DFT results

ZnAlON in Pca21; the Bethe-Salpeter equation for an X-ray absorption spectrum (on r2SCAN's bands); N K-edge XANES first-peak cross section (BSE): 1.84 Mb
manganese thiogallate in I-4; r2SCAN+rVV10 (remark: without scattering by spins); aa component of the lattice thermal conductivity tensor at 300 K (BTE with r2SCAN force constants): 9.40 W/mK; r2SCAN lattice thermal conductivity κ_L in the b direction at 300 K from the phonon Boltzmann equation: 9.40 W/mK; κ_L along c at 300 K (r2SCAN-BTE): 13.66 W/mK; directionally averaged lattice thermal conductivity κ_l at 300 K for a monoisotopic composition (Peierls–Boltzmann equation, r2SCAN): 10.94 W/mK; phonon thermal conductivity κ_ph in the direction where it is highest, from the Boltzmann equation with r2SCAN at 300 K: 13.66 W/mK
zinc-blende GaSb in F-43m; strained cells' levels (r2SCAN, without spin-orbit coupling); deformation potential constant for holes: 2.3 eV
Zn2Ge2SbAs3 in C2; HSE06; calculated band gap: 0.72 eV
monoclinic BiSrO3, wavelength: 580, thickness: 500, diameter: 5, bias: 0, gap: G0W0, bands: semilocal; AMSET (on r2SCAN's bands); photodiode electron mobility μ_n: 70.5 cm2/V·s; photodiode hole mobility μ_h: 17.6 cm2/V·s
NiCu2TeO6 in Ibca, temperature: 300; Boltzmann equation in r2SCAN+U (remark: without scattering by spins); average lattice thermal conductivity at 300 K (r2SCAN+U): 1.50 W/mK; κ_lat along the lowest-conductivity axis (T = 300 K, BTE, r²SCAN+U): 1.51 W/mK; lattice thermal conductivity anisotropy κ_max/κ_min at 300 K (r2SCAN+U, BTE): 1.02
inverse spinel NiFe2O4 in Imma, temperature: 300, mass of: Ni, mass: 184.0; Boltzmann equation in r2SCAN+U, with Ni's mass set to 184 (remark: without scattering by spins); lattice thermal conductivity along the b axis at 300 K (BTE, r2SCAN+U) with the atomic mass of one element modified: 21.60 W/mK; lattice thermal conductivity along the c axis at 300 K (BTE, r2SCAN+U, one element's mass altered): 20.06 W/mK
beta-VTeO4; Boltzmann equation in r2SCAN+U+rVV10; off-diagonal share of the phonon thermal conductivity at 300 K in an r2SCAN+U BTE calculation: 5.62 %; r2SCAN+U BTE mode-averaged phonon linewidth normalized by frequency at 300 K: 1.44 %